Crystal, System, Theory, Remark, "EB(O 1s) (adsorbate-free surface E_vac = 0, calibrated to one experimental line) [eV]", O 1s BE shift from the substrate signal [eV]
"SiO2(101) (α-cristobalite, single SiOH: 4.9 nm⁻²)", "surface O atom (bonded to H and Si, and to Ta of the adsorbate; donating an H bond to O; level with the adsorbate-free surface's top heavy atom) beside intact adsorbed TaF5, θ = 0.61 nm⁻²", PBEsol ΔSCF on r2SCAN+rVV10 geometries, "its lab check passed, but had no case like this", 539.65, 1.71
hydroxyl-covered monoclinic HfO2(-111) with OH densities of 2.3 nm⁻² (terminal) and 2.3 nm⁻² (bridging), "surface O atom (bonded to 3 Hf, and to Hf of the adsorbate; 1.1 Å below the adsorbate-free surface's top heavy atom) beside intact adsorbed HfCl4, θ = 0.76 nm⁻²", HSE06 ΔSCF on r2SCAN+rVV10 geometries, "its lab check passed, but had no case like this; partly dissociated, with a bond stretched by over 18%; at best metastable, as a reacted form is lower; a bond of the surface opens", 535.27, 0.07
pristine (0001) facet of α-phase Al2O3, "surface O atom (bonded to 5 Al; 2.2 Å below the adsorbate-free surface's top heavy atom) beside reacted ZnMe2 (split into CH3Zn (on O) and CH3 (on Al)), θ = 0.73 nm⁻²", PBEsol ΔSCF on r2SCAN+rVV10 geometries, "its lab check passed, but had no case like this; other products may be lower", 535.78, 0.32